| formula | space group | case | functional | remark | result |
|---|---|---|---|---|---|
| InSbS<sub>2</sub> | R3m | biaxially strained by +1.5% in the (0001) plane, cell otherwise fixed | rVV10 | - | hole effective mass (harmonic mean over directions) 0.325 m₀; elastic strain energy 3.214 meV per atom; direction-averaged in-plane stress σ<sub>ip</sub> (positive for tension) 1.263 GPa |
| indium gallium telluride (InGa<sub>2</sub>Te<sub>3</sub>) | C2/m | - | r²SCAN+D3(BJ) | - | lattice parameter a 17.92 Å; unit-cell edge length b 4.156 Å; lattice constant c 10.81 Å; crystallographic density D<sub>x</sub> 5.468 g/cm³; mean nearest-neighbour (NN) spacing 2.608 Å; conventional unit cell angle β 106.0 deg |
| intermetallic Co<sub>3</sub>Ni<sub>2</sub>Cu | C2/m | - | EAM (force field) | - | volume per atom 11.2 Å³/atom |
| Ga<sub>4</sub>InPAs<sub>4</sub> | R3m | at a pressure of 4 GPa | GFN1-xTB (tight binding) | - | volume per atom 22.6 Å³/atom |
| Ga<sub>5</sub>SiTe<sub>4</sub> | I4/m | - | r²SCAN+SOC | - | density of states within about 0.2 eV of the Fermi energy 0.267 states/eV per atom |
| intermetallic PuOs<sub>2</sub> | Fd-3m | - | DFT-PBEsol | - | density of states within about 0.2 eV of the Fermi energy 2.183 states/eV per atom; DOS spin polarization near E<sub>F</sub> 75.44 %; Voigt–Reuss–Hill shear modulus 36.84 GPa; VRH Young's modulus 105.1 GPa; elastic stiffness c11 273.0 GPa; elastic stiffness c12 220.2 GPa |
| orthorhombic Ba4AsCl5 | Immm, no. 71 | on the lattice of Ba4AsBr5 | SOGGA | - | calculated minimum direct band gap 1.648 eV |
| copper cobalt tin selenide (CuCoSnSe<sub>4</sub>) | Imma | (001) plane strained biaxially by +2% | PET-OMAD-S (machine-learned potential) | - | elastic strain energy 5.233 meV per atom; direction-averaged in-plane stress σ<sub>ip</sub> (positive for tension) 2.010 GPa |
| barium iron oxide (Ba<sub>2</sub>Fe<sub>2</sub>O<sub>5</sub>) | P4/mmm | - | r²SCAN-L | not the ground state | volume per atom 14.0 Å³/atom |
| CrPt12Zn3 | P4/mmm | - | DFT-PBEsol | - | lattice parameter a 3.869 Å; lattice constant c 15.47 Å; crystallographic density D<sub>x</sub> 18.56 g/cm³; mean nearest-neighbour (NN) spacing 2.717 Å |
| intermetallic TiMo | Pmmn | - | DFT-PBEsol | - | bulk modulus B 179 GPa |
| C<sub>14</sub>H<sub>12</sub>N<sub>2</sub>Se<sub>4</sub> | P-1 | at a pressure of 2 GPa | r²SCAN+D4 | doubtful | effective mass of electrons 0.83 m₀ |